DFT results

transition-state theory on rev-vdW-DF2//r2SCAN+rVV10 predicts that MoO2Cl2 adsorbed on a full inhibitor layer of pinacolborane (bound by HBpin + H* → BC6H12O2* + H2; 2.7 per nm²), less one molecule per cell, on a-Al₂O₃ (7.2 OH/nm²) (cell footprint 1.11 nm²) (remark: not checked against measurements; one patch of a glass that a learned potential made; the slab has a lower form; with estimated vibrations) has an Arrhenius activation energy Ea,des for desorption of the intact molecule, T = 400 °C of 1.14 eV, a log10 of the rate coefficient for molecular desorption in s⁻¹ at 250 °C of 7.4, a log10 of the rate coefficient for molecular desorption in s⁻¹ at 400 °C of 9.9 and a log10 of the rate coefficient for molecular desorption in s⁻¹ at 550 °C of 11.4. transition-state theory on rev-vdW-DF2//r2SCAN+rVV10 gives MoO2Cl2 adsorbed on a full inhibitor layer of (dimethylamino)dimethyl(3,3,3-trifluoropropyl)silane (bound by SiMe2(C2H4CF3)(NMe2) → SiC7H15NF3* + ½ H2; 2.0 per nm²) on clean (110) facet of Mo (cell footprint 1.54 nm²) (remark: not checked against measurements; the adsorbed precursor is ionized, so this holds only at about one per cell; with estimated vibrations) an Arrhenius activation energy Ea,des for desorption of the intact molecule, T = 400 °C of 0.56 eV, a log10 of the rate coefficient for molecular desorption in s⁻¹ at 250 °C of 11.0, a log10 of the rate coefficient for molecular desorption in s⁻¹ at 400 °C of 12.2 and a log10 of the rate coefficient for molecular desorption in s⁻¹ at 550 °C of 13.0. transition-state theory on rev-vdW-DF2//r2SCAN+rVV10 gives MoCl5 adsorbed on a full inhibitor layer of 2,2,6,6-tetramethyl-3,5-heptanedione (enol) (bound by Hthd → C11H19O2* + ½ H2; 1.7 per nm²) on bare TiN(100) (1.78 nm² cell) (remark: not checked against measurements; with estimated vibrations) an Arrhenius activation energy Ea,des for desorption of the intact molecule, T = 400 °C of 4.58 eV, a log10 of the rate coefficient for molecular desorption in s⁻¹ at 250 °C of -24.8, a log10 of the rate coefficient for molecular desorption in s⁻¹ at 400 °C of -15.0 and a log10 of the rate coefficient for molecular desorption in s⁻¹ at 550 °C of -8.8. transition-state theory on HSE06-D3(BJ)//r2SCAN+rVV10 predicts that dicarbonyl(methylcyclopentadienyl)(nitrosyl)molybdenum adsorbed on amorphous Ta2O5 with 4.7 OH per nm² (1.27 nm² cell) (remark: not checked against measurements; one patch of a glass that a learned potential made; the slab has a lower form) has an Arrhenius activation energy Ea,des for desorption of the intact molecule, T = 250 °C of 1.43 eV, a log10 of the rate coefficient for molecular desorption in s⁻¹ at 150 °C of 1.9, a log10 of the rate coefficient for molecular desorption in s⁻¹ at 250 °C of 5.2, a log10 of the rate coefficient for molecular desorption in s⁻¹ at 350 °C of 7.4 and a log10 of the rate coefficient for molecular desorption in s⁻¹ at 450 °C of 9.0. transition-state theory on r2SCAN+rVV10 predicts that bis(cyclopentadienyl)cobalt adsorbed on a full inhibitor layer of butanethiol (bound by BuSH → C4H9S* + ½ H2; 6.1 per nm²), less one molecule per cell, on clean (0001) facet of Co (cell footprint 1.47 nm²) (remark: not checked against measurements; with estimated vibrations) has an Arrhenius activation energy Ea,des for desorption of the intact molecule, T = 250 °C of 0.42 eV, a log₁₀ of the Arrhenius prefactor for desorption of the intact molecule, in s⁻¹, at 250 °C of 16.5, a log10 of the rate coefficient for molecular desorption in s⁻¹ at 150 °C of 11.5, a log10 of the rate coefficient for molecular desorption in s⁻¹ at 250 °C of 12.5 and a log10 of the rate coefficient for molecular desorption in s⁻¹ at 350 °C of 13.1. transition-state theory on optB88-vdW//r2SCAN+rVV10 predicts that tetrakis(dimethylamido)hafnium adsorbed on a full inhibitor layer of aniline (bound by aniline → C6H6N* + ½ H2; 3.0 per nm²) on bare Rh(111) (0.99 nm² cell) (remark: not checked against measurements; its electronic state is in doubt; r2SCAN+rVV10's magnetism here may be an artefact; with estimated vibrations) has an Arrhenius activation energy Ea,des for desorption of the intact molecule, T = 250 °C of 1.22 eV, a log10 of the rate coefficient for molecular desorption in s⁻¹ at 150 °C of 4.6, a log10 of the rate coefficient for molecular desorption in s⁻¹ at 250 °C of 7.4 and a log10 of the rate coefficient for molecular desorption in s⁻¹ at 350 °C of 9.2. transition-state theory on HSE06-D3(BJ)//r2SCAN+rVV10 predicts that methoxo(methyl)bis(methylcyclopentadienyl)hafnium adsorbed on a-InGaZnO₄ (6.9 OH/nm²) (cell footprint 1.16 nm²) (remark: not checked against measurements; one patch of a glass that a learned potential made; the slab has a lower form) has an Arrhenius activation energy Ea,des for desorption of the intact molecule, T = 250 °C of 1.51 eV, a log10 of the rate coefficient for molecular desorption in s⁻¹ at 150 °C of 4.2, a log10 of the rate coefficient for molecular desorption in s⁻¹ at 250 °C of 7.6, a log10 of the rate coefficient for molecular desorption in s⁻¹ at 350 °C of 9.9 and a log10 of the rate coefficient for molecular desorption in s⁻¹ at 450 °C of 11.6. transition-state theory on rev-vdW-DF2//r2SCAN+rVV10 predicts that WF6 adsorbed on a full inhibitor layer of acetic acid (bound by AcOH → C2H3O2* + ½ H2; 7.4 per nm²) on clean (110) facet of W (cell footprint 1.48 nm²) (remark: not checked against measurements; the adsorbed precursor is ionized, so this holds only at about one per cell; with estimated vibrations) has an Arrhenius activation energy Ea,des for desorption of the intact molecule, T = 400 °C of 0.73 eV, a log10 of the rate coefficient for molecular desorption in s⁻¹ at 250 °C of 8.4, a log10 of the rate coefficient for molecular desorption in s⁻¹ at 400 °C of 10.0 and a log10 of the rate coefficient for molecular desorption in s⁻¹ at 550 °C of 11.0. transition-state theory on optB88-vdW//r2SCAN+rVV10 gives MoO2Cl2 adsorbed on a full inhibitor layer of butanethiol (bound by BuSH → C4H9S* + ½ H2; 6.5 per nm²) on bare NiAl(110) (0.92 nm² cell) (remark: not checked against measurements; with estimated vibrations) an Arrhenius activation energy Ea,des for desorption of the intact molecule, T = 400 °C of 0.55 eV, a log10 of the rate coefficient for molecular desorption in s⁻¹ at 250 °C of 11.1, a log10 of the rate coefficient for molecular desorption in s⁻¹ at 400 °C of 12.3 and a log10 of the rate coefficient for molecular desorption in s⁻¹ at 550 °C of 13.1. transition-state theory on HSE06-D3(BJ)//r2SCAN+rVV10 gives tris(tert-butoxy)(hydroxy)silane adsorbed on a full inhibitor layer of (dimethylamino)trimethylsilane (bound by SiMe3(NMe2) + H* → SiC3H9* + C2H7N; 0.7 per nm²) on methylated amorphous SiO2 (a model of SiOCH), with 2.8 Si-CH3 and 1.4 OH per nm² (1.45 nm² cell) (remark: not checked against measurements; one patch of a glass that a learned potential made; the slab may have a lower form; with estimated vibrations) an Arrhenius activation energy Ea,des for desorption of the intact molecule, T = 250 °C of 0.88 eV, a log10 of the rate coefficient for molecular desorption in s⁻¹ at 150 °C of 9.1, a log10 of the rate coefficient for molecular desorption in s⁻¹ at 250 °C of 11.1 and a log10 of the rate coefficient for molecular desorption in s⁻¹ at 350 °C of 12.5. transition-state theory on rev-vdW-DF2//r2SCAN+rVV10 gives tricarbonyl(trimethylenemethane)ruthenium adsorbed on a full inhibitor layer of butylphosphonic acid (bound by BuPO3H2 → PC4H10O3* + H*; 2.8 per nm²), less one molecule per cell, on wurtzite CoO(0001) with 5.7 bridging OH per nm² (a model of cobalt's native oxide) (1.40 nm² cell) (remark: not checked against measurements; this method nearly closes the oxide's gap; with estimated vibrations) an Arrhenius activation energy Ea,des for desorption of the intact molecule, T = 250 °C of 0.72 eV, a log10 of the rate coefficient for molecular desorption in s⁻¹ at 150 °C of 8.9, a log10 of the rate coefficient for molecular desorption in s⁻¹ at 250 °C of 10.6 and a log10 of the rate coefficient for molecular desorption in s⁻¹ at 350 °C of 11.7. transition-state theory on r2SCAN+rVV10 predicts that MoO2Cl2 adsorbed on a full inhibitor layer of trimethoxy(propyl)silane (bound by Si(nPr)(OMe)3 + H* → SiC5H13O2* + CH4O; 2.0 per nm²) on a-WO₃ with 4.1 OH/nm² (W native oxide model) (cell footprint 1.46 nm²) (remark: not checked against measurements; one patch of a glass that a learned potential made; with estimated vibrations) has an Arrhenius activation energy Ea,des for desorption of the intact molecule, T = 400 °C of 0.68 eV, a log₁₀ of the Arrhenius prefactor for desorption of the intact molecule, in s⁻¹, at 400 °C of 17.9, a log10 of the rate coefficient for molecular desorption in s⁻¹ at 250 °C of 11.2 and a log10 of the rate coefficient for molecular desorption in s⁻¹ at 400 °C of 12.7. transition-state theory on rev-vdW-DF2//r2SCAN+rVV10 predicts that (dimethylamino)trimethylsilane adsorbed on theta-TaN(0001), NH-terminated, with NH filling all sites of the next N layer (cell footprint 0.89 nm²) (remark: not checked against measurements; a structure isn't fully relaxed; its electronic state is in doubt) has an Arrhenius activation energy Ea,des for desorption of the intact molecule, T = 250 °C of 0.47 eV, a log10 of the rate coefficient for molecular desorption in s⁻¹ at 150 °C of 11.8 and a log10 of the rate coefficient for molecular desorption in s⁻¹ at 250 °C of 12.9. transition-state theory on rev-vdW-DF2//r2SCAN+rVV10 gives tricarbonyl(trimethylenemethane)ruthenium adsorbed on a full inhibitor layer of diethyl disulfide (bound by Et2S2 → 2 C2H5S*; 2.5 per nm²), less one molecule per cell, on clean (0001) facet of Ru (cell footprint 1.57 nm²) (remark: not checked against measurements; with estimated vibrations) an Arrhenius activation energy Ea,des for desorption of the intact molecule, T = 250 °C of 1.29 eV, a log10 of the rate coefficient for molecular desorption in s⁻¹ at 150 °C of 2.8, a log10 of the rate coefficient for molecular desorption in s⁻¹ at 250 °C of 5.8 and a log10 of the rate coefficient for molecular desorption in s⁻¹ at 350 °C of 7.7. transition-state theory on rev-vdW-DF2//r2SCAN+rVV10 gives tetrakis(dimethylamido)hafnium adsorbed on a full inhibitor layer of isopropanol (bound by iPrOH → C3H7O* + ½ H2; 3.4 per nm²), less one molecule per cell, on clean (111) facet of Cu (cell footprint 1.48 nm²) (remark: not checked against measurements; with estimated vibrations) an Arrhenius activation energy Ea,des for desorption of the intact molecule, T = 250 °C of 0.66 eV, a log10 of the rate coefficient for molecular desorption in s⁻¹ at 150 °C of 11.2 and a log10 of the rate coefficient for molecular desorption in s⁻¹ at 250 °C of 12.8. transition-state theory on r2SCAN+rVV10 gives MoO2Cl2 adsorbed on a full inhibitor layer of (dimethylamino)trimethylsilane (bound by SiMe3(NMe2) + H* → SiC3H9* + C2H7N; 2.3 per nm²), less one molecule per cell, on rutile SnO₂(110) with 4.7 nm⁻² terminal OH and 4.7 nm⁻² bridging OH (cell footprint 1.29 nm²) (remark: not checked against measurements; sensitive to the slab's thickness; with estimated vibrations) an Arrhenius activation energy Ea,des for desorption of the intact molecule, T = 400 °C of 0.97 eV, a log₁₀ of the Arrhenius prefactor for desorption of the intact molecule, in s⁻¹, at 400 °C of 17.4, a log10 of the rate coefficient for molecular desorption in s⁻¹ at 250 °C of 8.1, a log10 of the rate coefficient for molecular desorption in s⁻¹ at 400 °C of 10.2 and a log10 of the rate coefficient for molecular desorption in s⁻¹ at 550 °C of 11.5. transition-state theory on rev-vdW-DF2//r2SCAN+rVV10 predicts that MoOCl4 adsorbed on Si(100) (2×1) reconstructed surface with every dimer atom capped by one H (cell footprint 1.18 nm²) (remark: not checked against measurements; an electron probably moves on adsorption) has an Arrhenius activation energy Ea,des for desorption of the intact molecule, T = 250 °C of 0.63 eV, a log10 of the rate coefficient for molecular desorption in s⁻¹ at 150 °C of 9.1, a log10 of the rate coefficient for molecular desorption in s⁻¹ at 250 °C of 10.5, a log10 of the rate coefficient for molecular desorption in s⁻¹ at 350 °C of 11.5 and a log10 of the rate coefficient for molecular desorption in s⁻¹ at 450 °C of 12.2. transition-state theory on r2SCAN+rVV10 gives tetrakis(tert-butoxo)hafnium adsorbed on clean, unfunctionalized surface of amorphous HfO₂ (cell footprint 1.19 nm²) (remark: crowded by its periodic images; one patch of a glass that a learned potential made) an Arrhenius activation energy Ea,des for desorption of the intact molecule, T = 250 °C of 3.61 eV, a log₁₀ of the Arrhenius prefactor for desorption of the intact molecule, in s⁻¹, at 250 °C of 23.9, a log10 of the rate coefficient for molecular desorption in s⁻¹ at 150 °C of -19.1, a log10 of the rate coefficient for molecular desorption in s⁻¹ at 250 °C of -10.9, a log10 of the rate coefficient for molecular desorption in s⁻¹ at 350 °C of -5.3 and a log10 of the rate coefficient for molecular desorption in s⁻¹ at 450 °C of -1.3. transition-state theory on r2SCAN+rVV10 predicts that H2 adsorbed on hydroxylated monoclinic ZrO2(-111), with 4.5 bridging OH per nm², carrying the product of O-H* + Ru(dmpd)2 → O-Ru(dmpd)* + Hdmpd (cell footprint 1.33 nm²) (remark: not checked against measurements; includes a rearrangement of the surface; the precursor's own reaction is doubtful) has an Arrhenius activation energy Ea,des for desorption of the intact molecule, T = 250 °C of 0.37 eV, a log₁₀ of the Arrhenius prefactor for desorption of the intact molecule, in s⁻¹, at 250 °C of 15.8, a log10 of the rate coefficient for molecular desorption in s⁻¹ at 150 °C of 11.3, a log10 of the rate coefficient for molecular desorption in s⁻¹ at 250 °C of 12.2, a log10 of the rate coefficient for molecular desorption in s⁻¹ at 350 °C of 12.7 and a log10 of the rate coefficient for molecular desorption in s⁻¹ at 450 °C of 13.1. transition-state theory on rev-vdW-DF2//r2SCAN+rVV10 predicts that bis(cyclopentadienyl)ruthenium adsorbed on OH-passivated 4H-SiC(0001) (one Si–OH bond per topmost Si) (cell footprint 0.98 nm²) (remark: not checked against measurements; on the hexagonally stacked one of this polytype's two terraces) has an Arrhenius activation energy Ea,des for desorption of the intact molecule, T = 250 °C of 0.34 eV, a log10 of the rate coefficient for molecular desorption in s⁻¹ at 150 °C of 12.2 and a log10 of the rate coefficient for molecular desorption in s⁻¹ at 250 °C of 13.0. transition-state theory on rev-vdW-DF2//r2SCAN+rVV10 predicts that H2O adsorbed on a full inhibitor layer of 3-hexyne (bound by hexyne + H* → C6H11*; 2.7 per nm²) on amorphous MoO₃, OH coverage 4.1 nm⁻² (native MoOx model) (cell footprint 1.46 nm²) (remark: r2SCAN+rVV10 missed its lab check on layers' densities and losses; one patch of a glass that a learned potential made) has an Arrhenius activation energy Ea,des for desorption of the intact molecule, T = 250 °C of 0.70 eV, a log10 of the rate coefficient for molecular desorption in s⁻¹ at 150 °C of 8.2, a log10 of the rate coefficient for molecular desorption in s⁻¹ at 250 °C of 9.8, a log10 of the rate coefficient for molecular desorption in s⁻¹ at 350 °C of 10.9 and a log10 of the rate coefficient for molecular desorption in s⁻¹ at 450 °C of 11.6. transition-state theory on r2SCAN+rVV10 gives MoCl5 adsorbed on a full inhibitor layer of pyridine (bound by pyridine → C5H4N* + ½ H2; 4.2 per nm²) on clean (111) facet of Pt (cell footprint 1.67 nm²) (remark: not checked against measurements; each molecule is taken to wait as the bound ion; the adsorbed precursor is ionized, so this holds only at about one per cell; with estimated vibrations) an Arrhenius activation energy Ea,des for desorption of the intact molecule, T = 400 °C of 2.16 eV, a log₁₀ of the Arrhenius prefactor for desorption of the intact molecule, in s⁻¹, at 400 °C of 16.8, a log10 of the rate coefficient for molecular desorption in s⁻¹ at 250 °C of -4.0, a log10 of the rate coefficient for molecular desorption in s⁻¹ at 400 °C of 0.7 and a log10 of the rate coefficient for molecular desorption in s⁻¹ at 550 °C of 3.6. transition-state theory on optB88-vdW//r2SCAN+rVV10 predicts that bis(ethylcyclopentadienyl)ruthenium adsorbed on hydroxylated hexagonal La₂O₃(0001) (10.0 OH/nm²) (cell footprint 1.20 nm²) (remark: not checked against measurements; the slab has a lower form; the surface has many forms, and lower ones may exist) has an Arrhenius activation energy Ea,des for desorption of the intact molecule, T = 250 °C of 0.98 eV, a log10 of the rate coefficient for molecular desorption in s⁻¹ at 150 °C of 6.0, a log10 of the rate coefficient for molecular desorption in s⁻¹ at 250 °C of 8.2, a log10 of the rate coefficient for molecular desorption in s⁻¹ at 350 °C of 9.7 and a log10 of the rate coefficient for molecular desorption in s⁻¹ at 450 °C of 10.8. transition-state theory on r2SCAN+rVV10 gives MoCl5 adsorbed on a full inhibitor layer of butanethiol (bound by BuSH → C4H9S* + H*; 4.4 per nm²) on bare NiSi(010), in the setting Pnma, whose b is the shortest axis (1.13 nm² cell) (remark: not checked against measurements; each molecule is taken to wait as the bound ion; the adsorbed precursor is ionized, so this holds only at about one per cell; the slab has a lower form; with estimated vibrations) an Arrhenius activation energy Ea,des for desorption of the intact molecule, T = 400 °C of 1.52 eV, a log₁₀ of the Arrhenius prefactor for desorption of the intact molecule, in s⁻¹, at 400 °C of 16.8, a log10 of the rate coefficient for molecular desorption in s⁻¹ at 250 °C of 2.2, a log10 of the rate coefficient for molecular desorption in s⁻¹ at 400 °C of 5.5 and a log10 of the rate coefficient for molecular desorption in s⁻¹ at 550 °C of 7.5.